Computed values

DFT-LDA predicts that As4 In5 N1 (space group I4/mmm) has a D(E) averaged from about 0.2 eV below to about 0.2 eV above E$_F$ of 0.461 states/eV per atom.

r2SCAN meta-GGA predicts that BaIn4O7 (space group Pmmn) has a mass density of 6.112 g/cc, an avg. NN distance r$_{NN}$ of 2.141 angstrom, a cell length a of 3.874 angstrom, a lattice constant b of 15.17 angstrom, a cell parameter along the c axis of 6.550 angstrom and a mean In-site bond distance (CN = 4) of 2.121 angstrom.